Simulation summary

r2SCAN+rVV10 gives Zn₆B₂F₉As₃ (P31m, No. 157) a density of 3.68 g/cm3, an energy relative to the most stable decomposition products of 74 meV per atom and a cohesive energy per atom of 3.81 eV per atom. r2SCAN+rVV10 gives PdTa2O6 (Immm) a density of 8.57 g/cm3, an energy relative to the most stable decomposition products of 81 meV per atom and a cohesive energy per atom of 6.74 eV per atom. optB86b-vdW predicts that rhombohedral arsenic(III) telluride has a density of 6.29 g/cm3. When As2Te3 (monoclinic, C2/m) is measured, the density is 6.25 g/cm³. DFT-r2SCAN gives Rh₃Ge₂ (Pnma, No. 62) a density of 9.94 g/cm3, an energy relative to the most stable decomposition products of 112 meV per atom, a cohesive energy per atom of 5.22 eV per atom and a density of states at the Fermi level of 0.55 per eV per atom. DFT-r2SCAN predicts that ordered Mg₀.₅Cd₀.₅I₂ (I4̄, No. 82) has a density of 4.12 g/cm3, an energy relative to the most stable decomposition products of 26 meV per atom and a cohesive energy per atom of 2.25 eV per atom. DFT-r2SCAN predicts that SnGaCo (F4̄3m, No. 216) has a density of 8.09 g/cm3, an energy relative to the most stable decomposition products of 127 meV per atom, a cohesive energy per atom of 3.61 eV per atom and a density of states at the Fermi level of 0.64 per eV per atom. DFT-r2SCAN gives TaCaBaN₃ (C2/c, No. 15) a density of 6.24 g/cm3, an energy relative to the most stable decomposition products of 47 meV per atom and a cohesive energy per atom of 5.76 eV per atom. DFT-PBEsol predicts that ReTi₂Si (Ama2, No. 40) has a density of 9.04 g/cm3, an energy relative to the most stable decomposition products of 107 meV per atom and a density of states at the Fermi level of 1.12 per eV per atom. DFT-PBEsol predicts that AlZnBO₄ (Pnma, No. 62) has a density of 4.51 g/cm3 and an energy relative to the most stable decomposition products of 44 meV per atom. DFT-r2SCAN predicts that Mg₆Si₄C₄O₇ (P3̄m1, No. 164) has a density of 3.41 g/cm3, an energy relative to the most stable decomposition products of 39 meV per atom and a cohesive energy per atom of 5.77 eV per atom. DFT-r2SCAN predicts that AlTlSiO₄ (R3c, No. 161) has a density of 4.42 g/cm3, an energy relative to the most stable decomposition products of 13 meV per atom and a cohesive energy per atom of 5.80 eV per atom. r2SCAN+rVV10 predicts that In₅TlP₆ (P31m, No. 157) has a density of 5.18 g/cm3, an energy relative to the most stable decomposition products of 42 meV per atom and a cohesive energy per atom of 3.33 eV per atom. r2SCAN+rVV10 predicts that GaNi₃Te₂ (P6₃/mmc, No. 194) has a density of 7.68 g/cm3, an energy relative to the most stable decomposition products of -10 meV per atom, a cohesive energy per atom of 4.11 eV per atom and a density of states at the Fermi level of 0.61 per eV per atom. r2SCAN+rVV10 predicts that Cd2SeS (Pna21) has a density of 5.23 g/cm3, an energy relative to the most stable decomposition products of 2 meV per atom and a cohesive energy per atom of 2.86 eV per atom. r2SCAN+U predicts that ordered SrLaTa₀.₅Nb₀.₅VO₆ (Pc, No. 7) has a density of 6.60 g/cm3 and an energy relative to the most stable decomposition products of 0 meV per atom. r2SCAN+rVV10 predicts that LiSeH (P3̄m1, No. 164) has a density of 2.44 g/cm3 and a cohesive energy per atom of 2.86 eV per atom. DFT-r2SCAN gives Al₃Co₄Fe (P4/mmm, No. 123) a density of 6.79 g/cm3, an energy relative to the most stable decomposition products of 21 meV per atom, a cohesive energy per atom of 4.74 eV per atom and a density of states at the Fermi level of 0.23 per eV per atom. DFT-r2SCAN predicts that GaGe₈As (R3m, No. 160) has a density of 5.27 g/cm3, an energy relative to the most stable decomposition products of 17 meV per atom and a cohesive energy per atom of 3.75 eV per atom. DFT-r2SCAN predicts that HfTi3OsIr3Sb4 (R3m) has a density of 11.06 g/cm3, an energy relative to the most stable decomposition products of 53 meV per atom, a cohesive energy per atom of 5.82 eV per atom and a density of states at the Fermi level of 0.65 per eV per atom. DFT-r2SCAN predicts that Ti6PtPb (Pm-3) has a density of 8.42 g/cm3, an energy relative to the most stable decomposition products of 19 meV per atom, a cohesive energy per atom of 4.97 eV per atom and a density of states at the Fermi level of 1.01 per eV per atom. DFT-r2SCAN gives InN (Pbam) a density of 6.73 g/cm3, an energy relative to the most stable decomposition products of 30 meV per atom and a cohesive energy per atom of 3.66 eV per atom. When InN (P63mc) is measured, the density is 6.88 g/cm³ and the cohesive energy is 3.799 eV per atom. DFT-r2SCAN gives CaAl2S3 (C2/m) a density of 2.14 g/cm3, an energy relative to the most stable decomposition products of 129 meV per atom and a cohesive energy per atom of 4.44 eV per atom. DFT-r2SCAN gives BeOs₃VB₇ (P6₃mc, No. 186) a density of 10.85 g/cm3, an energy relative to the most stable decomposition products of 97 meV per atom, a cohesive energy per atom of 6.61 eV per atom and a density of states at the Fermi level of 0.25 per eV per atom. DFT-r2SCAN predicts that gallium orthovanadate (P2₁/c, No. 14) has a density of 3.26 g/cm3, an energy relative to the most stable decomposition products of 15 meV per atom and a cohesive energy per atom of 5.46 eV per atom. DFT-r2SCAN gives WNb₃O₅ (Amm2, No. 38) a density of 8.27 g/cm3, an energy relative to the most stable decomposition products of 237 meV per atom, a cohesive energy per atom of 6.74 eV per atom and a density of states at the Fermi level of 0.24 per eV per atom. vdW-DF-cx gives Sb₄AsTe₄ (P3̄m1, No. 164) a density of 6.65 g/cm3, an energy relative to the most stable decomposition products of 68 meV per atom and a density of states at the Fermi level of 0.47 per eV per atom. r2SCAN+rVV10 predicts that AlZnBiSe₄ (P4/nnc, No. 126) has a density of 5.90 g/cm3, an energy relative to the most stable decomposition products of 96 meV per atom and a cohesive energy per atom of 3.35 eV per atom. DFT-r2SCAN gives Mn₃Mo₂Ge₃ (P6₃/mcm, No. 193) a density of 7.73 g/cm3, a cohesive energy per atom of 4.21 eV per atom and a density of states at the Fermi level of 0.386 per eV per atom. DFT (LDA) predicts that ZrTiS3 (R-3) has a density of 4.22 g/cm3, an energy relative to the most stable decomposition products of 70 meV per atom and a density of states at the Fermi level of 0.49 per eV per atom. DFT-r2SCAN predicts that ordered CuGa₀.₄Al₀.₆O₂ (R3̄m, No. 166) has a density of 5.63 g/cm3, an energy relative to the most stable decomposition products of 11 meV per atom and a cohesive energy per atom of 5.17 eV per atom. r2SCAN+rVV10 predicts that dipotassium pentaselenide (Cmcm, No. 63) has a density of 4.00 g/cm3, an energy relative to the most stable decomposition products of -12 meV per atom and a cohesive energy per atom of 2.89 eV per atom. r2SCAN+U predicts that Mg2VWO6 (P1) has a density of 5.95 g/cm3 and an energy relative to the most stable decomposition products of 60 meV per atom.